Computed values

gas-phase reaction ScCp2(OH) → ScCp2 + OH / r2SCAN-D4//PBE0-D3(BJ) (remark: not checked against measurements) / bond dissociation enthalpy, ΔH_298: 482.7 kJ mol⁻¹
silicon-I, interstitial Au atom, overall spin moment 0 μB when the defect charge is +1, 1 μB when it is 0 / r2SCAN (remark: one charge is never the lowest (negative U)) / total mass-weighted distortion ΔQ (+1/0): 16.42 amu^½ Å / maximum displacement of any atom between the q = +1 and q = 0 geometries: 1.14 angstrom
In-Ga-O in the amorphous phase (In:Ga at. ratio 1:1), O atom (bonded to 1 In and 2 Ga; 2.70 Å from the defect) at interstitial H (charge -1; as H on metal; nearest metals Ga at 1.8 Å, In at 2.0 Å, In at 2.7 Å, In at 3.1 Å and In at 3.4 Å) / LAK on r2SCAN geometries (remark: such values missed their lab check; a learned potential made the glass; usually not the lowest form at this charge; includes a lasting rearrangement of the glass) / C_Q (e²qQ/h) of ¹⁷O: 4.99 MHz
gas-phase oxidative addition Ru(acac)2(CO) + HCl → RuH(acac)2Cl(CO), acac: acetylacetonate / ωB97M-V//ωB97X-D3(BJ) / Eckart-barrier tunneling enhancement factor at the highest saddle point at 100 °C: 1 / Eckart-barrier tunneling enhancement factor at the highest saddle point at 200 °C: 1 / Eckart-barrier tunneling enhancement factor at the highest saddle point at 300 °C: 1 / Eckart-barrier tunneling enhancement factor at the highest saddle point at 400 °C: 1
Ti–N bond scission by H₃PO₄(aq) in the Ti(OH)₃-NH₂ cluster model of an oxidized Ti nitride surface, 3 addl. explicit H2O, 1 M etchant, alt. path (not lowest found), ligand association at the metal first / PBE0-D3(BJ)/SMD//B3LYP-D4 (remark: this method missed its lab check; the metal has fewer neighbors than in many solids, so may react far more easily than its film; the metal may hold too few waters; ωB97M-V's barriers on metals are below measured ones) / effective activation Gibbs energy at 25 °C (maximum rise above the lowest preceding minimum, reactants included): 45.4 kJ mol⁻¹
gaseous Ni(CO)3(py), py: pyridine / PBE0-D3(BJ) / r(Ni-C) between the central atom and the ligand: 1.779 angstrom / r(Ni-N) between the central atom and the ligand: 2.058 angstrom / IAO charge on the central Ni: 0.65 e / atoms-in-molecules (AIM) charge of the central Ni atom: 0.51 e
quartz-type germania, interstitial Zn atom / r2SCAN with HSE06 band edges (remark: a lower state may be missing; the host's gap may be too narrow; the carriers probably lie mostly on the host's atoms) / transition level ε(2+/0) measured from the VBM: 4.06 eV / transition level ε(2+/0) measured down from the CBM: 1.43 eV
Si2H6 adsorbed on Ge(100)-(2×1), with one H on each dimer atom, coverage 0.78 per nm², intact / r2SCAN+rVV10 (remark: not checked against measurements) / E_slab+ads − E_slab − E_ads,free: -0.37 eV
amorphous InGaZnO4 (cooled at 3 K/ps), O atom (of a hydroxyl; neighbours Zn at 1.94 Å (which has 4 O), In at 2.11 Å (5 O); H at 0.990 Å; 0.99 Å from the defect) at interstitial H (charge +1; as a hydroxyl; nearest metals Zn at 2.5 Å, In at 2.6 Å, Ga at 2.9 Å, Zn at 2.9 Å and Zn at 3.1 Å), 1 eV broadening, energy scale calibrated to ZnO's measured peak / r2SCAN with half a core hole (remark: such values missed their lab check; a learned potential made the glass; includes a lasting rearrangement of the glass) / rising-edge energy at 0.25 Mb in the O K-edge absorption spectrum: 532.80 eV / spectral centroid E_c of the oxygen K-edge absorption in the range 528 to 548 eV: 540.23 eV / X-ray absorption peak energy E_p (O K edge, 1st of 4 peaks): 534.1 eV / energy of the 2nd of 4 maxima in the oxygen K-edge X-ray absorption spectrum: 536.6 eV / E_peak (O K-edge absorption, peak 3 of 4): 539.5 eV / energy of the 4th of 4 peaks in the oxygen K-edge X-ray absorption spectrum: 541.5 eV
gas-phase dissociation Mo(iPrCp) → Mo + iPrCp / r2SCAN-D4//ωB97X-D3(BJ) (remark: not checked against measurements) / energy required to break the bond at T = 0 K: 2.02 eV
clean TiN(100), reaction Ta(NMe2)5 → C10H29N5Ta* + H* (by C-H scission, with the H going to the surface's N; Ta(NMe2)5 = pentakis(dimethylamido)tantalum), slab cell with a surface area of 1.16 nm² / r2SCAN+rVV10 (remark: crowded by its periodic images) / d_TS(H–N) of the bond formed in the reaction: 1.28 angstrom / C–H separation at the saddle point for the bond that breaks: 1.52 angstrom / TS imaginary frequency (lower bound): 1357 cm⁻¹
a-In–Ga–Zn–O with cation ratio In:Ga:Zn = 1:3:6, Zn atom (neighbours O at 1.94, 1.96, 1.99 and 2.03 Å; H at 1.81 Å; nearest metal Zn at 2.84 Å; 1.81 Å from the defect) at interstitial H (charge 0; as H on metal; nearest metals Zn at 1.8 Å, Zn at 2.4 Å, Ga at 2.7 Å, Ga at 2.8 Å and In at 3.3 Å) / r2SCAN (remark: a learned potential made the glass; the structure isn't a minimum in HSE06; this form is never the stable one in HSE06) / site-projected s spin magnetisation (PAW sphere): -0.011 electrons / p-projected spin density integrated over the atomic PAW sphere: 0.000 electrons / spin-up minus spin-down d occupation in the atom's PAW sphere: 0.071 electrons
MnP-type NiSi (110) twin boundary with Cl in place of Si, 1.47 at/nm² of solute / r2SCAN + Landauer transport (remark: this method missed its lab check on pure metals' clean boundaries) / change in specific resistance relative to the clean grain boundary: 0.46 fΩ m² / area-normalized resistance: 1.62 fΩ m² / average electron reflection coefficient: 49.6 % / area-normalised Landauer conductance, G/A: 0.3051 ×10¹⁵ S/m²
a-In–Ga–Zn–O with cation ratio In:Ga:Zn = 3:1:2, mean spectrum of 32 random O atoms, defects: none, broadening: 1 eV, energy calibration: ZnO peak (expt.) / r2SCAN with a full core hole (remark: not checked against measurements; a learned potential made the glass) / peak absorption cross section at the oxygen K edge (1st peak out of 2): 0.89 Mb / peak absorption cross section at the oxygen K edge (2nd peak out of 2): 0.76 Mb
AlFI adsorbed on Al/Rh-terminated RhAl(110) / rev-vdW-DF2 (remark: a pose with a barely broken bond is lower; some starts fell apart, so it may be short-lived) / minimum adsorbate–surface Al–Rh distance: 2.34 angstrom / minimum adsorbate–surface I–Rh distance: 2.81 angstrom / Al–F bond length in the adsorbate: 1.66 angstrom / Al–I bond length in the adsorbate: 2.67 angstrom
HCOOH(a) → COOH(a) + H(a) on the Mo(110) surface with a preadsorbed oxygen density of 6.2 atoms/nm², lateral cell area: 1.12 nm² / harmonic transition-state theory on optB88-vdW//rev-vdW-DF2 (remark: the same calculation in rev-vdW-DF2 missed its lab check on clean surfaces' barriers; the barrier may be too high, as the path starts above the reactants' lowest state; the layer rearranges into a higher form than its reference, and a lower one may exist; any barrier to entering the layer is left out) / decadic logarithm of the reactive sticking coefficient at 300 °C in the absence of blocking by the layer: 0.0
inward diffusion of H at the Ru/Si-terminated CsCl-type RuSi(110) surface, 1.4 × 10¹⁴ H atoms/cm², from the preferred subsurface site in the top 2.15 Å to the preferred site 2.15–4.3 Å deep, tunneling not included / BEEF-vdW + harmonic transition-state theory on rescaled rev-vdW-DF2 geometries and vibrations (remark: not checked against measurements) / decadic logarithm of the 200 °C rate coefficient in s⁻¹: 5.1 / decadic logarithm of the 300 °C rate coefficient in s⁻¹: 6.4 / decadic logarithm of the 400 °C rate coefficient in s⁻¹: 7.4
the reaction H2O* + O* → 2 OH* on Ir(111) / rev-vdW-DF2 (remark: this method missed its lab check; the top lies below the separated reactants or products) / activation barrier from reactants adsorbed at infinite separation: 0.28 eV
gold adatom on freestanding polycrystalline-type graphene with a 21.8° tilt grain boundary of pentagon-heptagon (5-7) dislocations / HSE06+rVV10 on r2SCAN+rVV10 geometries (remark: the same calculation in r2SCAN+rVV10 missed its lab check) / binding energy at the global-minimum site with respect to the free atom, positive if bound: 0.46 eV / penetration transition-state energy vs. free atom: 6.93 eV / energy of the lowest-energy site referenced to the adatom on the pristine sheet: -0.15 eV / saddle-point energy for permeation through the sheet, relative to an adatom on the pristine sheet: 7.24 eV
threefold-coordinated Si atom with one dangling bond and three N neighbours, near the interface between Si₃N₄ and the polar faces of Al₀.₂₅Ga₀.₇₅N, 5.1 Å into the amorphous Si3N4 from interface 2, the N face, (000-1), of Al0.25Ga0.75N against Si3N4, total charge 0, reaction: Si-H + HF → Si-F + H2 / r2SCAN+rVV10 (remark: one path at one site in one model; not checked against measurements) / E_a,fwd: 1.68 eV / reverse barrier: 0.69 eV / reaction energy ΔE_r (E_FS − E_IS): 1.00 eV
gas-phase dissociative ionization e⁻ + MoO(OMe)2 → MoO(OMe)⁺ + OCH3 + 2 e⁻ / B2GP-PLYP-D3(BJ)//ωB97X-D3(BJ) (remark: not checked against measurements; a ground state's spin is unsure) / 0 K thermochemical threshold energy: 11.59 eV
α-quartz SiO2 (space group P3221), Hf on Si's site next to a vacancy of O, net spin 0 μB at charge +2 and 1 μB at charge +1, in a metastable form at charge +2 / HISS (remark: one charge is never the lowest (negative U); one vibration describes it poorly; such values missed their lab check) / S (q = +2, from the q = +1 geometry): 88 / effective harmonic phonon energy of the q = +2 potential energy curve in the +2/+1 configuration coordinate diagram: 43 meV / S (q = +1, from the q = +2 geometry): 68 / effective harmonic phonon energy of the q = +1 potential energy curve in the +2/+1 configuration coordinate diagram: 25 meV / PL band width W(0 K) for electron capture by the +2 state: 0.49 eV
a-In–Ga–Zn–O with cation ratio In:Ga:Zn = 2:2:1, O atom (bonded to 3 Ga at 1.85 to 2.04 Å), pristine, quenched model 6 / LAK on r2SCAN geometries (remark: such values missed their lab check; a learned potential made the glass; the sign means little, as η is near 1) / C_Q (e²qQ/h) of ¹⁷O: 4.86 MHz
amorphous Al₂O₃ film surface with an areal OH density of 7.2/nm², reaction O-[C2H6ClSi]* + MoCl5 → O-MoCl4* + [C2H6ClSi]Cl at a full inhibitor layer of dichlorodimethylsilane (bound by SiMe2Cl2 + H* → SiC2H6Cl* + HCl; 3.6 per nm²), less one molecule per cell,, 10 Pa gas pressure, 1.11 nm² cell / transition-state theory on r2SCAN+rVV10 (remark: not checked against measurements; an unconfirmed saddle; one patch of a glass that a learned potential made; the slab has a lower form; with estimated vibrations) / log10 of the first-order pre-exponential factor for reaction of the adsorbed species in s⁻¹ at 400 °C: 10.4 / log10 k_fwd (k_fwd in s⁻¹, adsorbed reactant) at 400 °C: 0.7